amorphous InGaZnO4 of low density (5.24 g/cm³), Ga atom (bonded to 5 O; 3.81 Å from the defect) at an O vacancy holding one H (charge +1; as H on metal; the missing O was bonded to 2 In and 2 Zn; nearest metals In at 2.0 Å, Zn at 2.2 Å, In at 2.2 Å, Zn at 2.3 Å and Ga at 3.4 Å) | HSE06 on r²SCAN geometries (remark: such values missed their lab check; a learned potential made the glass) | quadrupole coupling C_Q of ⁷¹Ga -16.3 MHz